crystal & space group & case & method & remark & formation energy from the elements [eV per atom] \\
\hline
RuAlTi & No. 47 & SL with (m, n) = (1, 1) & rev-vdW-DF2 & doubtful: it includes the strain energy of another functional's geometry & -0.51 \\